Calculated properties

| Crystal | Symmetry | Theory | Result |
|---|---|---|---|
| Fe$_{5}$SiB$_{2}$ | #140 | r2SCAN meta-GGA | shear modulus 126 GPa; Young's modulus 314 GPa |
| hexagonal BaAl2O4 | P63 | BSE on r2SCAN | linear dichroism of the O K edge 0.76 Mb; depth of the O K edge's first peak under the conduction band by the Bethe-Salpeter equation 0.4 eV |